Computed values

(001)-oriented rock-salt sodium bromide surface (No. 225), 12.1 Å thick film
functional: LDA+SOC
ionization potential: 6.5 eV

ZrGeO4 (I-4m2), (100) surface, 5.8 Å film
functional: HSEsol
ionization potential: 7.6 eV

(0001)-oriented beta-germanium nitride surface, 4.6 Å thick film
functional: PBE0@PBE
ionization potential: 7.3 eV

WSSe, two-dimensional structure
functional: GGA-PBE
remark: doubtful
ionization potential: 5.0 eV

Ge<sub>2</sub>SSe, two-dimensional structure
functional: GGA-PBEsol
ionization potential: 4.4 eV

WSTe (No. 8), two-dimensional structure, layer number N = 1
functional: DFT-LDA
remark: doubtful
ionization potential: 5.6 eV

GeCr<sub>2</sub>SiSe<sub>6</sub>, two-dimensional structure
functional: GGA-PBEsol
ionization potential: 5.7 eV

α-magnesium chloride (No. 166), two-dimensional structure, N = 2 layers
functional: PBE+D3(BJ)
ionization potential: 8.2 eV

LuInAsCl, neutral antisite As on the In sublattice in a sheet, supercell of 36 atoms
functional: GGA-PBEsol
remark: doubtful
ionization potential: 3.9 eV

(001)-oriented LuGaO<sub>3</sub> surface (No. 12), 17.9 Å thick film
functional: PBE+D3(BJ)
ionization potential: 6.4 eV

lead selenide, two-dimensional structure
functional: HSE
remark: doubtful
ionization potential: 6.9 eV

Sc<sub>2</sub>SnO<sub>5</sub>, slab model of the (001) surface, slab thickness of about 10 Å, indexed in the ordered cell, O atoms nearest the surface replaced with Se
functional: GGA-PBE
ionization potential: 5.4 eV

Ga2AsN (Cm), (010) surface, 16.0 Å film
functional: GGA-PBE
ionization potential: 5.1 eV

(10-11)-oriented hexagonal sodium antimonide surface, 8.3 Å thick film
functional: revTPSS
ionization potential: 2.7 eV
observed: Na3Sb (P63/mmc): ionisation energy 3.1 eV (film, effective photoemission threshold of photocathode)

HfZr<sub>2</sub>S<sub>6</sub>, two-dimensional structure
functional: PBE0@PBE
ionization potential: 7.3 eV

HfSe2, sheet
functional: HSE06+D3(BJ)-ATM
ionization potential: 6.0 eV

(11-20)-oriented CuPt-ordered InGaSb<sub>2</sub> surface, 9.1 Å thick film
functional: HSEsol
ionization potential: 5.0 eV

(010)-oriented monoclinic gallium(III) selenide surface, 17.5 Å thick film
functional: GGA-PBE
ionization potential: 5.3 eV

alpha-CdSO4 (Pmn21), (100) surface, 16.3 Å film
functional: r²SCANh+D4
ionization potential: 8.6 eV

(110)-oriented Mg<sub>2</sub>CdZnO<sub>4</sub> surface (No. 99), 11.0 Å thick film
functional: GGA-PBEsol
ionization potential: 4.7 eV

(110)-oriented chalcopyrite CaGeN<sub>2</sub> surface, 5.7 Å thick film
functional: HSE06@PBE
ionization potential: 5.2 eV

YTeF (P4/nmm), (100) surface, 10.1 Å film
functional: GGA-PBE
ionization potential: 4.4 eV

Bi<sub>4</sub>Sb<sub>2</sub>Te<sub>9</sub> (No. 12), two-dimensional structure, layer number N = 1
functional: PBE+D3(BJ)
ionization potential: 5.1 eV

(100)-oriented Al<sub>3</sub>Sb<sub>2</sub>P surface (No. 119), 10.6 Å thick film
functional: GGA-PBE
ionization potential: 4.8 eV